Calculated properties

We ran r²SCAN on cubic Sc₃NbO (100) in Pm-3m and found that its surface energy per unit area is 1.27 J m⁻². We ran r²SCAN on monoclinic Y₄Pd₂InGe₄ (40-1) in C2/m and found that its surface energy per unit area is 1.26 J m⁻². We ran r²SCAN+rVV10 on rhombohedral TiW₇ (0001) in R-3m and found that its surface energy per unit area is 3.91 J m⁻². We ran GGA-PBEsol on tetragonal Zr₆Sn₂O (110) in P4/mnc and found that its surface energy per unit area is 1.65 J m⁻². We ran r²SCAN on the (11-20) surface of Ca9Sn3O2 in P-3m1 and found that its surface energy per unit area is 0.81 J m⁻². We ran r²SCAN on rhombohedral Sr₆Nb₇O₂₁ (3-1-21) in R-3 and found that its surface energy per unit area is 1.38 J m⁻². When tetragonal TmHgO (001) in P4/nmm is calculated with r²SCAN, the surface energy per unit area is 0.71 J m⁻². When orthorhombic Ba₂La₂O₅ (100) in Pnma is calculated with r²SCAN, the surface energy per unit area is 0.76 J m⁻². When tetragonal YMn₂Pd₉ (203) in P4/mmm is calculated with r²SCAN, the surface energy per unit area is 1.74 J m⁻². When orthorhombic Ag₂GeSeS₂ (010) in Cmc2₁ is calculated with r²SCAN+rVV10, the surface energy per unit area is 0.36 J m⁻². When trigonal RbCu₃O₂ (0001) in P-3m1 is calculated with r²SCAN (remark: may be polar), the surface energy per unit area is 0.64 J m⁻². We ran r²SCAN on monoclinic Li₅MoO₅ (11-1) in C2/m (remark: may be polar) and found that its surface energy per unit area is 0.93 J m⁻².